| crystal | symmetry | case | method | result |
|---|---|---|---|---|
| cadmium metaarsenate | P-31m, no. 162 | +1.5% uniaxial strain along [0001] | PBEsol | total energy per atom referenced to zero strain 0.932 meV atom⁻¹; uniaxial stress (+ tensile, − compressive) 2.096 GPa |
| cubic cadmium difluoride | - | -1.6% biaxial strain in the (001) plane | AM05 | total energy per atom referenced to zero strain 3.795 meV atom⁻¹; average in-plane normal stress (+ tensile, − compressive) -3.123 GPa |
| wurtzite GaN | P63mc | -3% biaxial strain in the (0001) plane, other dimensions held | PBE | total energy per atom referenced to zero strain 34.88 meV atom⁻¹; average in-plane normal stress (+ tensile, − compressive) -15.77 GPa |
| PtCu3 | Pm-3m | +0.75% biaxial strain in the (111) plane | MEAM (force field) | total energy per atom referenced to zero strain 1.124 meV atom⁻¹; average in-plane normal stress (+ tensile, − compressive) 1.849 GPa |
| carbon | Fd-3m, no. 227 | +1.6% biaxial strain in the (001) plane, other dimensions held | PET-OMAD-S (machine-learned potential) | total energy per atom referenced to zero strain 9.564 meV atom⁻¹; average in-plane normal stress (+ tensile, − compressive) 16.71 GPa |
| ordered Si0.5Ge0.25Sn0.25 | Fmm2, no. 42 | -1.5% uniaxial strain along [010], other dimensions held | PBE | total energy per atom referenced to zero strain 1.654 meV atom⁻¹; uniaxial stress (+ tensile, − compressive) -1.355 GPa |
| TiSiC2 | R3m | +2% biaxial strain in the (0001) plane | WC | total energy per atom referenced to zero strain 10.95 meV atom⁻¹; average in-plane normal stress (+ tensile, − compressive) 7.450 GPa |
| rhombohedral tetraaluminium tricarbide | - | +0.5% biaxial strain in the (0001) plane | MACE-MPA-0 (machine-learned potential) | total energy per atom referenced to zero strain 0.704 meV atom⁻¹; average in-plane normal stress (+ tensile, − compressive) 1.897 GPa |